Computed values

| crystal | system | theory | remark | result |
|---|---|---|---|---|
| α-cristobalite SiO₂(101) surface with 4.9 single silanol groups per nm² | band of the antisymmetric C-H stretch of CH3 bonded to Si (6 modes per cell) at the reacting site before the step O-SiMe3* + AlMe3 → O-AlMe2* + SiMe4 (earlier: SiMe3(NMe2) binds at O-H and loses NMe2 as HNMe2), computational cell 1.6 nm² in area | DFT (PBEsol) | not checked against measurements | absolute IR intensity A per cell (E-field perpendicular to the surface) 7.8 km/mol |
| uncovered (0001) face of ruthenium | band of the rock of CH3 bonded to N (mixed with the Ta-N stretch of N bonded to two C, Ru and Ta; the 4th highest in wavenumber of 4 such; one mode per cell) at the reacting site after the step Ta(NMe2)5 → Ta(NMe2)4* + NMe2*, computational cell 1.0 nm² in area | rev-vdW-DF2 | not checked against measurements; the product may have lower forms | absolute IR intensity A per cell (E-field perpendicular to the surface) 0.2 km/mol |
| Si₃N₄ (amorphous, surface NH₂: 4.3 nm⁻², surface NH: 4.3 nm⁻²) | band of the N-H stretch of NH bonded to two Si (one mode per cell) at the reacting site before the step N-H* + Hf(NMe2)4 → N-Hf(NMe2)3* + HNMe2, computational cell 1.2 nm² in area | r2SCAN+rVV10 | not checked against measurements; one small patch, and a learned potential made the glass | absolute IR intensity A per cell (E-field perpendicular to the surface) 4.8 km/mol |
| hydroxylated alpha-Al₂O₃ (0001) carrying 15.3 × 10¹⁴ bridging OH/cm² | band of the Hf-O stretch of OH bonded to Hf (mixed with the symmetric Al-O stretch of OH bonded to two Al and Hf; one mode per cell) at the reacting site after the step O-HfCl3* + H2O → O-HfCl2(OH)* + HCl (earlier: HfCl4 binds at O-H and loses Cl as HCl), computational cell 1.4 nm² in area | DFT (PBEsol) | not checked against measurements; the product may have lower forms; less sure, as it couples to atoms that were held; rough, from few k-points | absolute IR intensity A per cell (E ∥ surface, both directions summed) 2.0 km/mol |
| clean Si(001)-2×1 | band of the antisymmetric C-H stretch of CH3 bonded to Si (2 modes per cell) at the reacting site after the step SiH3CH3(g) → SiH2CH3* + H* (at neighbouring atoms of two dimers in one row (bare Ge and bare Ge)), 2.4 nm² cell | DFT (PBEsol) | not checked against measurements; the product may have lower forms | absolute IR intensity A per cell (E-field perpendicular to the surface) 0.1 km/mol |
| bare Ir(111) | band of the antisymmetric C-H stretch of CH3 bonded to N (the highest in wavenumber of 3 such; 2 modes per cell) at the reacting site after the step Ti(NMe2)4 → Ti(NMe2)3* + NMe2*, 1.0 nm² cell | DFT (PBEsol) | not checked against measurements; the product may have lower forms | absolute IR intensity A per cell (E-field perpendicular to the surface) 0.4 km/mol |
| amorphous InGaZnO₄ surface model (OH coverage = 6.9 nm⁻²) | band of the antisymmetric C-H stretch of CH3 bonded to Al (2 modes per cell) at the reacting site after the step O-H* + O-AlMe2* → (O)2AlMe* + CH4 (earlier: AlMe3 monomer binds at O-H and loses Me as CH4), computational cell 1.2 nm² in area | rev-vdW-DF2 | not checked against measurements; one small patch, and a learned potential made the glass; the product may have lower forms | absolute IR intensity A per cell (E-field perpendicular to the surface) 3.7 km/mol |
| hydroxylated monoclinic HfO₂(001) slab carrying 7.6 bridging OH groups per square nanometer | band of the antisymmetric Hf-O stretch of O bonded to two Hf and Mo (mixed with the skeletal bend at Mo bonded to Cl and five O; skeletal bend at Hf bonded to seven O; one mode per cell) at the reacting site before the step O-H* + O-MoO2Cl* → (O)2MoO2* + HCl (earlier: MoO2Cl2 binds at O-H and loses Cl as HCl), computational cell 1.1 nm² in area | rev-vdW-DF2 | not checked against measurements; less sure, as it couples to atoms that were held | absolute IR intensity A per cell (E-field perpendicular to the surface) 44 km/mol |
| uncovered (111) face of aluminum | band of the C-C stretch of CH3 bonded to C (mixed with the C-C stretch of C bonded to three C and Ru; the lower in wavenumber of 2 such; one mode per cell) at the reacting site after the step Ru(dmbd)(CO)3 → Ru(dmbd)(CO)2* + CO* (dmbd = 2,3-dimethylbutadiene), computational cell 1.1 nm² in area | rev-vdW-DF2 | not checked against measurements; the product may have lower forms | absolute IR intensity A per cell (E-field perpendicular to the surface) 0.6 km/mol |
| uncovered (110) face of molybdenum | band of the rock of CH3 bonded to Mo and Si (the lower in wavenumber of 2 such; 3 modes per cell) at the reacting site before the step F* + SiMe3* → SiMe3F (earlier: SiMe3F dissociates at its bond to F), computational cell 1.1 nm² in area | DFT (PBEsol) | not checked against measurements | absolute IR intensity A per cell (E-field perpendicular to the surface) 0.6 km/mol |